DFT results

Task: estimate the DFT-r2SCAN result for Be on InAlAs2(001).
Answer: interface energy per unit area 1.52 J m-2

Q: What does a dielectric-dependent hybrid+SOC give for the β-Al₀.₂₅In₀.₅Ga₁.₂₅O₃–β-(In₀.₁₂₅Ga₀.₈₇₅)₂O₃ heterointerface, coherently strained to (001)-oriented β-Al₀.₂₅In₀.₅Ga₁.₂₅O₃ (remark: this method failed a lab check: barrier for holes)?
A: The valence-band offset (β-Al0.25In0.5Ga1.25O3 minus β-(In0.125Ga0.875)2O3) is 0.115 eV.

Q: What does r²SCAN+rVV10 with HSE06 band edges give for the Zr₃GeO₈(101)/ZnO(112̄0) interface, coincidence cell 2?
A: The valence-band offset (Zr₃GeO₈ minus ZnO) is -0.789 eV and the conduction-band offset (Zr₃GeO₈ minus ZnO) is 2.41 eV.

Task: estimate the r²SCAN+rVV10 with HSE06 band edges result for the LiF(100)/GaAs(100) interface.
Answer: valence-band offset (LiF minus GaAs) -5.87 eV and conduction-band offset (LiF minus GaAs) 4.68 eV

Task: estimate the r²SCAN+rVV10 result for a Ti(101̄0)/YPO₄(100) stack, coincidence cell 3.
Answer: minimum distance across the interface d_min 2.17 angstrom and dipole potential step across the interface 0.616 eV

Q: What does r²SCAN+rVV10 give for R-3m YOF(0001) on P42/mnm TiO2(110)?
A: The work of separation is 0.731 J m-2, the minimum distance across the interface d_min is 1.93 angstrom and the dipole potential step across the interface is -0.914 eV.

Task: estimate the r²SCAN+rVV10 with HSE06 band edges result for Fm-3m PbSe(100) on Pm-3m KMgH3(110).
Answer: valence-band offset (PbSe minus KMgH₃) 1.48 eV and conduction-band offset (PbSe minus KMgH₃) -1.83 eV

Q: What does r²SCAN+rVV10 with HSE06 band edges give for the FeBO₃(0001)/K₂Pt(111) interface?
A: The valence-band offset (FeBO₃ minus K₂Pt) is -2.53 eV and the conduction-band offset (FeBO₃ minus K₂Pt) is -0.625 eV.

Task: estimate the r²SCAN+rVV10 result for a Ni₂Si(001)/YNiSb(110) stack (remark: this method failed a lab check: work of separation).
Answer: work of separation 2.85 J m-2

Q: What does r²SCAN+rVV10 with HSE06 band edges give for an Ag₃Sn(100) contact on KCuO₂(110) (remark: this method failed a lab check: a barrier's change between two metals on one substrate)?
A: The Ec − EF at the interface is 0.502 eV and the EF − Ev at the interface is 2.44 eV.

Q: What does r²SCAN+rVV10 give for P-3m1 La2O2Se(01-11) on P4mm BaTiO3(100)?
A: The work of separation is 1.50 J m-2, the minimum distance across the interface d_min is 1.96 angstrom and the dipole potential step across the interface is -0.800 eV.

Task: estimate the r²SCAN+rVV10 result for a BaMg₂As₂(0001)/CuGaS₂(110) stack.
Answer: work of separation 0.856 J m-2, minimum distance across the interface d_min 2.36 angstrom and dipole potential step across the interface -1.75 eV

Task: estimate the r²SCAN+rVV10 result for a Ba₂SnO₄(001)/BiOF(001) stack.
Answer: work of separation 0.478 J m-2, minimum distance across the interface d_min 2.72 angstrom and dipole potential step across the interface -0.446 eV

Q: What does DFT-r2SCAN give for a film of Tl on CdZnTe₂(001)?
A: The interface energy per unit area is 0.129 J m-2.

Q: What does r²SCAN+rVV10 give for P63/mcm Zr5Ge3(0001) on R-3c Al2O3(0001)?
A: The minimum distance across the interface d_min is 2.28 angstrom and the dipole potential step across the interface is -0.0240 eV.

Task: estimate the r²SCAN+rVV10 with HSE06 band edges result for monolayer phosphorene on Au(111) (remark: this method failed a lab check: a barrier's change between two contacts, against spectra).
Answer: Ec − EF at the interface 0.592 eV and EF − Ev at the interface 0.926 eV

Q: What does DFT-r2SCAN give for SrPtGa (Pnma)?
A: The net spin moment is 0.00 μB per atom.

Task: estimate the r²SCAN+rVV10 result for a Na₂Te(110)/CaNb₂O₆(010) stack.
Answer: work of separation 0.694 J m-2, minimum distance across the interface d_min 2.26 angstrom and dipole potential step across the interface -1.09 eV

Task: estimate the r²SCAN+rVV10 with HSE06 band edges result for the RbAu(110)/rhombohedral Al₂O₃(0001) interface.
Answer: valence-band offset (RbAu minus Al₂O₃) 3.67 eV and conduction-band offset (RbAu minus Al₂O₃) -4.34 eV

Q: What does r²SCAN+rVV10 give for a RbHoSe₂(101̄4)/InS(010) stack?
A: The work of separation is 0.444 J m-2, the minimum distance across the interface d_min is 2.61 angstrom and the dipole potential step across the interface is -1.26 eV.

Task: estimate the r²SCAN+rVV10 result for a V₈N(110)/AgAlSe₂(101) stack.
Answer: minimum distance across the interface d_min 2.43 angstrom and dipole potential step across the interface -0.685 eV

Q: What does HSE06 with r²SCAN's spin-orbit shift give for a SnO/BiITe van der Waals heterostructure?
A: The theoretical band gap of BiITe is 1.17 eV and the theoretical band gap of SnO is 3.96 eV.

Task: estimate the r²SCAN with HSE06 band edges result for a film of NbGe₂ on Ge(110).
Answer: Ec − EF at the interface 0.601 eV and EF − Ev at the interface 0.0515 eV

Q: What does r²SCAN with HSE06 band edges give for a film of Ru₂Si on AlSb(110) (remark: this method failed a lab check: a barrier's change between two contacts on one III–V crystal; this method failed a lab check: a barrier's change between two nitrides or other such compounds on Si or Ge)?
A: The Ec − EF at the interface is 0.956 eV and the EF − Ev at the interface is 0.615 eV.

Q: What does r²SCAN+rVV10 give for Ru(0001)/N-ended TaN(112̄1) (ε-TaN structure)?
A: The work of separation is 3.43 J m-2, the work of adhesion (capped at twice the metal surface energy) is 3.43 J m-2, the contact angle is 86.8 ° and the film–substrate separation is 1.29 angstrom.

Q: What does r²SCAN+rVV10 with HSE06 band edges give for P4/nmm SrHBr(001) on P4/nmm PbBrF(001)?
A: The valence-band offset (SrHBr minus PbBrF) is 0.556 eV and the conduction-band offset (SrHBr minus PbBrF) is 2.07 eV.

Task: estimate the r²SCAN+rVV10 result for a Ni₃Sn₄(100)/BaCu₂S₂(100) stack (remark: this method failed a lab check: work of separation).
Answer: work of separation 2.27 J m-2

Q: What does r²SCAN+rVV10 with HSE06 band edges give for a Ta(100) contact on Bi₁₂SiO₂₀(100), coincidence cell 3 (remark: this method failed a lab check: a barrier's change between two metals on one substrate)?
A: The Ec − EF at the interface is 0.875 eV and the EF − Ev at the interface is 2.49 eV.

Q: What does r²SCAN+rVV10 with HSE06 band edges give for the Bi₂Te₃(0001)/KInTe₂(100) interface?
A: The valence-band offset (Bi₂Te₃ minus KInTe₂) is 0.414 eV and the conduction-band offset (Bi₂Te₃ minus KInTe₂) is -0.934 eV.

Q: What does r²SCAN+rVV10 give for the Sn(101)/ZrS₂ monolayer contact?
A: The unrelaxed separation energy per unit area is 0.476 J m-2, the vertical separation dz at the interface is 2.77 angstrom, the WF of the contact is 4.29 eV and the vacuum-level shift ΔE_vac upon sheet adsorption is 1.00 eV.

Q: What does r²SCAN+rVV10 give for a PtCoO₂(011̄2)/SrTiO₃(110) stack?
A: The minimum distance across the interface d_min is 1.86 angstrom and the dipole potential step across the interface is 1.05 eV.

Task: estimate the r²SCAN+rVV10 result for a TiAlN₂(110) [rock salt (100)]/Sb₂Se₃(101) stack, coincidence cell 2 (remark: this method failed a lab check: work of separation).
Answer: work of separation 0.867 J m-2